formula, system, functional, remark, O 1s XPS binding energy shift (initial-state approximation) referenced to the mean of all O sites in the defect-free film [eV], "O 1s binding energy shift in the initial-state approximation, relative to the same atom without the defect [eV]"
amorphous Ga2O3, "O atom (bonded to 4 Ga; 3.82 Å from the defect) at an O vacancy (charge 0; the missing O was bonded to 2 Ga; nearest metals Ga at 1.3 Å, Ga at 1.6 Å, Ga at 3.0 Å, Ga at 3.5 Å and Ga at 3.7 Å)", DFT-r2SCAN, not checked against measurements; a learned potential made the glass; includes a lasting rearrangement of the glass; with the core hole its sign may differ, -0.63, -0.20
InGaZnO₄ in a low-density amorphous state at 5.24 g/cm³, "O atom (bonded to 1 In, 1 Ga and 1 Zn; 3.02 Å from the defect) at interstitial H (charge +1; as a hydroxyl; nearest metals In at 2.6 Å, In at 2.7 Å, Ga at 3.0 Å, Ga at 3.1 Å and Zn at 3.1 Å)", DFT-r2SCAN, "not checked against measurements; a learned potential made the glass; without the cell's charged background, about 0.2 eV higher per unit of positive charge; with the core hole its sign may differ", 0.15, 0.20
amorphous In-Ga-Zn-O (In:Ga:Zn = 1:3:6), "O atom (neighbours Ga at 1.86 Å (which has 4 O), Zn at 1.96 Å (4 O), In at 2.15 Å (6 O); 2.49 Å from the defect) at an O vacancy (charge +2; the missing O was bonded to 1 Ga and 3 Zn; nearest metals Zn at 2.1 Å, Ga at 2.3 Å, Zn at 2.5 Å, Zn at 2.6 Å and Zn at 3.1 Å)", DFT-r2SCAN, "not checked against measurements; a learned potential made the glass; includes a lasting rearrangement of the glass; without the cell's charged background, about 0.2 eV higher per unit of positive charge; with the core hole its sign may differ", -0.38, -0.49
amorphous ternary oxide containing indium and gallium in a mole ratio of 1 to 1, "O atom (bonded to 1 In and 2 Ga; 2.70 Å from the defect) at an O vacancy holding two H (charge +2; as one H on metal and a hydroxyl; the missing O was bonded to 2 In and 1 Ga; nearest metals Ga at 1.9 Å, In at 2.3 Å, In at 2.3 Å, Ga at 3.6 Å and In at 3.7 Å)", DFT-r2SCAN, "not checked against measurements; a learned potential made the glass; without the cell's charged background, about 0.2 eV higher per unit of positive charge; with the core hole its sign may differ", 0.81, 0.56